First-principles data

Al3Fe4 (P1, #1)
functional: r2SCAN meta-GGA
energy of formation: -0.18 eV/atom